Simulation summary

[HSE06 hybrid DFT] monoclinic Sc3TeSe (010) surface (space group P21/m, monoclinic), 7.8-Å-thick slab: electronic density of states near the Fermi level (within about 0.2 eV) = 0.483 states/eV per atom
[r2SCAN meta-GGA] MgSc3In2, (10-10) slab, around 9 Å thick, {211} surface in the parent cubic setting: electronic density of states near the Fermi level (within about 0.2 eV) = 0.946 states/eV per atom